formula; space group; method; remark; computed energy band gap [eV]
O6ScTaTi; P-31c; DD-r2SCANH; -; 4.95
AsH3; Ama2; DFT (LDA); doubtful: it relaxed to a cell whose proportions differ from the given one's by over 8%; 2.15
Ag7Cd; Fm-3m; hybrid DFT (HSE06); -; 0.00
C8H4Cr2Se8P2; Cmce; hybrid DFT (HSE06); -; 1.49